| Formula | Space group | System | Method | Computed electronic band gap [eV] | observed |
|---|---|---|---|---|---|
| Ti2Si2N4SO | Cm | -0.5% biaxial strain in the (001) plane | GGA-PBE | 1.96 | - |
| In$_{7}$AlN$_{7}$As | Pm | - | GGA-PBEsol | 0.00 | - |
| rock-salt zinc oxide | - | - | GGA-PBE | 0.91 | ZnO (P63mc): band gap 3.4 eV (298 K) |
| HfTa2NbN4 | P2/m | - | PW91 | 0.00 | - |
| Mn$_{2}$Co$_{4}$GeSb | R$\bar{3}$m | under biaxial strain of -3% in the (0001) plane | GGA-PBEsol | 0.00 | - |
| SrGaGeH | P3m1 | +2% (10$\bar{1}$0) biaxial strain, out-of-plane dimension fixed | HSE06@PBE | 0.66 | - |
| zinc-blende indium phosphide | - | - | GGA-PBEsol | 0.56 | band gap 1.35 eV (300 K) |
| MgCd$_{2}$ZnTe$_{4}$ | Cm | -0.5% uniaxial deformation along [001] | GGA-PBE | 1.00 | - |